First-principles data

As1 Co3 Mg2 [R3̄m] was studied in rev-vdW-DF2, where its total magnetic moment per atom equals 0.33 μB per atom.
S2 V1 [R3m] was studied in HSE06+D3(BJ), where its total magnetic moment per atom equals 0.33 μB per atom.